Computed values

Task: estimate the LDA result for a 2D sheet of ZrTi2Sn2Se10.
Answer: E_vac − E_CBM 5.60 eV

Task: estimate the HSE06 result for a 2D sheet of Sc2S3.
Answer: E_vac − E_CBM 4.75 eV

Q: What does HISS+SOC give for the (010) surface of YS2 in C2/m (6.4 Å film)?
A: The E_vac − E_CBM is 2.51 eV.

Q: What does TM give for a 2D sheet of CdPSe2S in C2/m (2 layers thick)?
A: The E_vac − E_CBM is 4.08 eV.

Q: What does r2SCAN give for a RaMg2S3(010) slab in Immm (slab thickness = 7.8 Å)?
A: The E_vac − E_CBM is 2.35 eV.

Q: What does PBEsol give for a LiZnPO4(100) slab in I-4 (slab thickness = 7.1 Å)?
A: The E_vac − E_CBM is 3.75 eV.

Task: estimate the LDA result for the (11-20) surface of CdHgSSe in P3m1 (4.2 Å film).
Answer: E_vac − E_CBM 4.01 eV

Q: What does LDA give for a La2Se3(001) slab in P21/m (slab thickness = 8.4 Å)?
A: The E_vac − E_CBM is 3.22 eV.

Task: estimate the HSE06+D3 result for a 2D sheet of HfSe2 in R-3m (4 layers thick).
Answer: E_vac − E_CBM 4.94 eV

Q: What does HSE12s give for a Ti2VO6(100) slab in Pnnm (slab thickness = 9.3 Å) (remark: doubtful: this k-mesh is coarse for a metal)?
A: The E_vac − E_CBM is 4.43 eV.

Q: What does HSE06 give for a Na3AuO2(100) slab in P42/mnm (slab thickness = 4.8 Å)?
A: The E_vac − E_CBM is 1.40 eV.

Q: What does r2SCAN+D3(BJ)-ATM give for an InGa4NAs4(010) slab in Cm (slab thickness = 7.8 Å)?
A: The E_vac − E_CBM is 3.85 eV.